First-principles data

Formula  Space group  Method  Theoretical band gap [eV]
O8 Si1 Sn3  R3̄, rhombohedral  HSE06@PBE  2.95